First-principles data

According to B3LYP-D4/C-PCM with no outer waters, [Cu(C9H6NO)(H2O)] in aqueous solution (distorted T-shaped, singlet, ligand bound by 1 phenolic O and 1 ring N; ligand, in any protonation state: 8-hydroxyquinolinate) has a bond distance between the copper centre and the N donor in the ligand ring of 1.953 Å, a bond length Cu–O(phenolic) of 2.173 Å and a Cu–OH2 bond length of 1.972 Å.